compound, space group, method, remark, result
AlOF, Pmmn, r2SCAN meta-GGA, -, bulk modulus 67 GPa
"Im-3m Na(110)/Pm-3m TiRe(100) junction, fit 2", -, r2SCAN+rVV10, -, interface separation energy 1.72 J/m²; minimum atom–atom distance between film and substrate 3.10 Å; work function difference (Na minus TiRe) -1.74 eV
AuGaZr, P-6m2, r2SCAN meta-GGA, -, work of adhesion at the interface with Cu(001) calculated with the r2SCAN functional 2.91 J/m²; γ_int with Cu(001) (r2SCAN) 0.64 J/m²; r2SCAN wetting ratio with Cu(001) 0.833
"I41/a CaWO4(112)/P-3m1 BaMg2P2(0001) interface, fit 2", -, r2SCAN+rVV10 with HSE06 band edges, -, valence band offset (CaWO4 relative to BaMg2P2) -3.99 eV; conduction band offset (CaWO4 relative to BaMg2P2) -0.161 eV
"P4/mmm MnAl(201)/Fm-3m Au(111) junction, fit 2", -, r2SCAN+rVV10, -, interface separation energy 3.05 J/m²; minimum atom–atom distance between film and substrate 2.64 Å; work function difference (MnAl minus Au) -1.02 eV
AsBi3Ga4, P-43m, r2SCAN+rVV10, -, net magnetic moment μ 0.00 Bohr magnetons per atom
"Pm-3m Sc3InN(111) on R-3m RbDyO2(0001), fit 2", -, r2SCAN+rVV10 with HSE06 band edges, this method failed a lab check: a barrier's change between two metals on one substrate; 4f levels left out, n-type Schottky barrier 4.32 eV; p-type Schottky barrier 0.717 eV
GaGeO3, P-31m, HSE06 hybrid DFT, -, "n-type Fermi surface complexity factor N_v*K* from HSE06 1; effective mass m* of electrons along the axis of smallest mass from the HSE06 hybrid functional 0.25 mₑ; HSE06 electron effective mass along the heaviest direction 0.34 mₑ; assured n-type complexity factor calculated with the HSE06 hybrid functional 1; assured m*_DOS,e (HSE06) 0.30 mₑ; smallest HSE06 direct gap between the first and second conduction bands near the band edge (up to 5 eV) 3.16 eV"
Sc4Al2O, I4/mmm, r2SCAN meta-GGA, -, bulk modulus 85 GPa
CaO(110)/RuAl(110) interface, -, r2SCAN+rVV10, this method failed a lab check: a work of adhesion's change between two substrates, work of interfacial separation per unit area 1.72 J/m²; W_ad (capped at 2γ_metal) 1.72 J/m²; wetting angle 111 degrees
LaOCl/ZrS2 vdW heterojunction, -, r2SCAN+rVV10, -, interlayer binding energy 11.7 meV Å⁻²; interlayer distance 3.28 Å; interface dipole energy -0.0889 eV
"P6/mmm TaB2(10-12)/F-43m CdSe(110) junction, fit 3", -, r2SCAN+rVV10, -, minimum atom–atom distance between film and substrate 2.52 Å; interface dipole potential -0.350 eV